DFT results

| compound | symmetry | case | theory | remark | highest optical phonon frequency at Γ [1/cm] |
|---|---|---|---|---|---|
| gold scandium gallium sulfide (Au2ScGaS4) | P-3m1 | - | SevenNet-0 (machine-learned potential) | without LO-TO splitting | 358 |
| rubidium gold selenide (RbAuSe) | Cmcm | [001]–[010] shear strain: +1.5% | GGA-PBE | without LO-TO splitting | 222 |